SrRh6As4 [P-6m2, #187]; hybrid DFT (HSE06); electronic density of states near the Fermi level (within about 0.4 eV) 0.361 states/eV per atom
Mg6La2Si3 [P31m, #157], V_{Mg}^{×} defect (7-fold site), 66-atom cell; HSE12 (remark: doubtful); electronic density of states near the Fermi level (within about 0.4 eV) 0.216 states/eV per atom
TiNi2 [P63/mmc, #194]; r²SCAN+rVV10; electronic density of states near the Fermi level (within about 0.4 eV) 1.265 states/eV per atom
Ca4AuAg2In [R-3m], Cd substituting for Au, 1 in 4; r²SCAN+SOC; electronic density of states near the Fermi level (within about 0.4 eV) 0.551 states/eV per atom
Ni6Ga2N [Fm-3m]; DFT (LDA); electronic density of states near the Fermi level (within about 0.4 eV) 0.648 states/eV per atom
YScPd [P31m, #157], In_{Sc} defect, 1 in 9; hybrid DFT (HSE06); electronic density of states near the Fermi level (within about 0.4 eV) 0.726 states/eV per atom
Pt5TlAs [P4/mmm, #123], Pt_{As}^{×} defect, 28-atom cell; DFT (r2SCAN); electronic density of states near the Fermi level (within about 0.4 eV) 0.521 states/eV per atom
Sr3In2Sn2 [Immm, #71], Ge_{Sn} defect, 1 in 10; DFT (PBEsol) (remark: doubtful: it relaxed to a cell whose proportions differ from the given one's by over 8%); electronic density of states near the Fermi level (within about 0.4 eV) 0.371 states/eV per atom
NbMo2CrN4 [P3m1, #156], B_{N} defect (next to 6 Mo), 1 in 16; MS0; electronic density of states near the Fermi level (within about 0.4 eV) 0.488 states/eV per atom
PbSn2HgTe4 [Pmmm, #47]; SG4 (remark: doubtful); electronic density of states near the Fermi level (within about 0.4 eV) 0.291 states/eV per atom
CoAlSi [F-43m, #216], Al_{Si}^{×} defect, 24-atom cell; DFT (PBEsol); electronic density of states near the Fermi level (within about 0.4 eV) 0.631 states/eV per atom
SrAu4Zn6 [P-6m2, #187]; DFT (PBEsol); electronic density of states near the Fermi level (within about 0.4 eV) 0.365 states/eV per atom